With r²SCAN+rVV10 with HSE06 band edges, we obtain for orthorhombic Ba$_{2}$ZnBi$_{2}$(110) on orthorhombic MgB$_{7}$(011) a VBO (Ba$_{2}$ZnBi$_{2}$ − MgB$_{7}$) of 1.03 eV and a CBO (Ba$_{2}$ZnBi$_{2}$ − MgB$_{7}$) of -1.09 eV.